Calculated properties

Al4Se3S [P3m1], +0.8% biaxial strain in the (0001) plane
functional: PBE+D3(BJ)
mean atomic volume: 24.0 Å³ per atom

cubic cesium calcium tribromide
functional: r²SCAN+D3(BJ)
mean atomic volume: 36.5 Å³ per atom

Ag2BrI [C2/m], +3.6% shear strain between [010] and [100]
functional: PBE+D3(BJ)
calculated E_gap: 0.75 eV

MnPb [No. 198]
functional: LDA
remark: not the ground state
electronic density of states near the Fermi level (within about 0.2 eV): 0.790 states/eV per atom
spin polarization near the Fermi level: -45.49 %
maximum site-projected spin moment: 4.082 Bohr magnetons

PbAl2ZrO6 [No. 123]
functional: LDA+U
calculated E_gap: 1.77 eV

SiO2 [P6422]
functional: LDA
ΔHf: -3.16 eV/atom
expt.: SiO2 (quartz, P3121): formation enthalpy -914.4 kJ/mol, or -3.159 eV/atom (298 K)

ordered Cd0.5Zn0.5Te [No. 8], -1.5% biaxial strain in the (001) plane
functional: MACE-MPA-0+D3(BJ) (machine-learned potential)
mean atomic volume: 31.3 Å³ per atom

ordered Ga0.25Sc0.75N [No. 25], at 8 GPa
functional: HSE06
calculated E_gap: 2.20 eV